Computed values

We ran DD-PBE0 on HSE06 geometries on In on Ga's site next to Mn on Ga's site in wurtzite GaN (P63mc) (charge 0, spin 2, about Cs symmetry, nucleus: Ga with 4 N at 1.92 to 1.96 Å, 3.22 Å from the atom with the most spin, mean of 2 alike) and found that its ⁶⁹Ga quadrupole coupling constant is 3.19 MHz and its net unpaired spin inside the atomic Voronoi polyhedron is 0.013 electrons.
When an O-vacancy–2H complex near the interface of a Si4O5N2 overlayer on Si(001) (at a depth of 0.6 Å in amorphous Si4O5N2 from interface 1) is calculated with HISS (remark: one site in one model; shallow levels aren't counted), the single stable charge state over the full range of EF in the Si gap is 0.00 e.
When polar orthorhombic (Pca21) Hf0.75Zr0.25O2 with Si on 6.25% of the cation sites (stress-free, one quasi-random Hf23Zr7Si2O64 cell, single domain, axis 1 the long one and 3 along the polarization as counted from fluorite) is calculated with GGA-PBEsol (remark: not checked against measurements), the effective piezoelectric coefficient d33,f of a clamped film along c is -5.42 pm/V.
When a Cr substitutional on Si (Cr_Si) in O4 Si1 Zr1 (No. 141) is calculated with DD-RSH-CAM (remark: this method missed its lab check on levels), the ZPL (h⁺ capture at q = -1) is 4.08 eV, the Franck-Condon shift dFC for capture of a hole by a center of charge -1 is 1.47 eV, the ⟨ħω⟩ (h⁺ capture, initial q = -1) is 87 meV, the Huang–Rhys factor S (lower bound, hole capture, q = -1) is 16.8, the classical hole capture barrier (q = -1) is 1.16 eV and the emission peak energy for radiative hole capture in charge state -1 is 2.61 eV.
We ran rev-vdW-DF2//r2SCAN+rVV10 on the reaction O-SiH2(NEt2)* + O → O-SiH2(NEtCHMe)* + OH (hydrogen abstraction by a radical; following O-H* + SiH2(NEt2)2 → O-SiH2(NEt2)* + HNEt2; the grafted Si is bonded to one O of the surface) on α-cristobalite SiO2(101) with 4.9 single silanols per nm² (1.63 nm² cell) (remark: not checked against measurements) and found that its net energy change from isolated reactants to isolated products is -0.56 eV.
We ran rev-vdW-DF2 on Si3H8* on Si-terminated tetragonal WSi2(112) with Cl* preadsorbed at 8.0 nm⁻² (supercell area of 1.24 nm²) (remark: the surface itself rearranges; the layer rearranges into a lower form than its reference; the layer has a lower arrangement that the search missed; may include a further rebuilding of the surface) and found that its Bader charge on the adsorbate (net) is 0.02 e, its ΔΦ (after minus before adsorption) is 0.04 eV and its wavenumber of the stiffest harmonic adsorbate mode is 2161 1/cm.
We ran r²SCAN on an O atom (bonded to 3 In and 1 Zn; 2.83 Å from the defect) at an O vacancy (charge +2; the missing O was bonded to 2 In and 2 Zn; nearest metals Zn at 2.3 Å, In at 2.3 Å, In at 2.3 Å, Zn at 2.8 Å and Zn at 3.2 Å) in a-InGaZnO (In:Ga:Zn = 1:1:2) (remark: not checked against measurements; a learned potential made the glass; without the cell's charged background, about 0.2 eV higher per unit of positive charge; with the core hole its sign may differ) and found that its initial-state O 1s core-level binding energy shift relative to the O average in the defect-free film is 0.53 eV and its initial-state O 1s core-level binding energy shift relative to the same atom in the defect-free structure is 0.66 eV.
We ran PBEsol on HSE06 geometries on a Pt interstitial defect (Pt_i) in gallium arsenide GaAs (charge +1, spin 1/2, about C1 symmetry, nucleus: Ga with 3 As at 2.40 to 2.57 Å and 1 Pt at 2.43 Å, 3.0 Å from the atom with the most spin) (remark: the isotropic part lacks core polarization) and found that its gallium-69 contact hyperfine constant is 55.9 MHz and its axial hyperfine coupling constant b of ⁶⁹Ga (with A∥ = a + 2b) is 4.00 MHz.
When a K substitutional on Al (K_Al) in α-AlF3 (No. 167) is calculated with r²SCAN (remark: this charge state isn't settled), the K–F nearest-neighbour bond length for charge +4 is 2.41 Å, the K dopant offset from the lattice site at q = +4 is 2.46 Å, the K–F nearest-neighbour bond length for charge -1 is 2.27 Å, the K dopant offset from the lattice site at q = -1 is 0.22 Å, the K–F nearest-neighbour bond length for charge -2 is 2.30 Å and the K dopant offset from the lattice site at q = -2 is 0.01 Å.
We ran r²SCAN on polar orthorhombic (Pca21) HfO2 with Y on 6.25% of the cation sites and compensating vacancies on 1.56% of the O sites, with the dopants filling adjacent cation planes in turn, normal to the polar phase's b axis (mechanically free, Hf30Y2O63 cell, monodomain, long axis as 1, polarization as 3, sign of P taken from the fluorite reference) (remark: not checked against measurements) and found that its elastic stiffness C11 is 365 GPa, its elastic stiffness C22 is 393 GPa, its elastic stiffness C33 is 388 GPa, its elastic stiffness C23 is 125 GPa, its elastic stiffness C13 is 104 GPa and its elastic stiffness C12 is 139 GPa.
We ran PBE0-D3(BJ)/SMD//B3LYP-D4 on aqueous Si-O bond rupture in the Si(OH)3-OSi(NH2)3 cluster model of Si oxynitride with HF as the etching species (explicit solvation by 3 further H2O, 1 mol dm⁻³ etchant, by an associative mechanism) (remark: this method missed its lab check) and found that its Gibbs free energy of the reactant complex relative to the separated reactants at 25 °C is -21.2 kJ/mol, its G(TS1) − G(separated reactants) for Si–F formation at 25 °C is 22.3 kJ/mol, its ΔGIM relative to the sum of the isolated reactants (adduct intermediate, T = 25 °C) is -2.2 kJ/mol, its ΔG of TS2 vs. separated reactants (Si–O cleavage, 25 °C) is 28.4 kJ/mol and its Gibbs energy ΔG of the post-reactive complex relative to the reactants at infinite separation (25 °C) is -4.4 kJ/mol.
When a Cl substitutional on O adjacent to a Nb substitutional on Zr (Cl_O–Nb_Zr) in monoclinic ZrO2 (No. 14) (charge -1, spin 1/2, on the O site with 3 Zr at a mean 2.09 Å, about C1 symmetry, nucleus: Cl with 1 Nb at 2.39 Å, 2 Zr at 2.45 to 2.61 Å and 3 O at 2.64 to 2.72 Å, part of the defect, 2.39 Å from the atom with the most spin) is calculated with HSE (remark: the isotropic part lacks core polarization; in a test radical the isotropic part was over 25% off the all-electron value), the chlorine-35 hyperfine interaction principal value closest to zero is -0.39 MHz, the ³⁵Cl A-tensor eigenvalue with the middle absolute value is 0.80 MHz and the largest-magnitude principal component of A(³⁵Cl) is -2.95 MHz.